[EAM (force field)] Au5Ag (space group #189), shear strain of +0.75% between the [0001] and [11-20] directions: E_strained − E_unstrained = 0.070 meV atom⁻¹, σ_shear = 0.176 GPa